Calculated properties

compound & method & remark & result \\
\hline
one adsorbed Ga atom on an Ta(110) substrate & r²SCAN+rVV10 & this method missed its lab check on barriers & lowest-barrier direction's hop activation energy 0.406 eV \\
a single Ru adatom on Si(100)-(2×1), with one H on each dimer atom & r²SCAN+rVV10 & this method missed its lab check on barriers; the search for paths was incomplete; the adatom is metastable, as it's lower once it enters or rearranges the surface; it may sink or react before it hops; it lies within the top layers, so is no ordinary adatom; functionals disagree on its spin & lowest-barrier direction's hop activation energy 1.105 eV; E$_d$ (hopping, second easiest direction) 1.428 eV \\
one adsorbed Fe atom on an Pd(100) substrate & DFT (PBEsol) & the same calculation in r2SCAN+rVV10 missed its lab check on barriers & lowest-barrier direction's hop activation energy 1.138 eV; E$_{exch}$, barrier for swapping with a top-layer atom 0.670 eV \\
W monomer on Cu(111) with a quarter of the first-layer atoms replaced by Mn & DFT (PBEsol) & not checked against measurements; a lower route may have been missed; functionals disagree on its spin; the added element's arrangement is assumed & lowest-barrier direction's hop activation energy 1.292 eV \\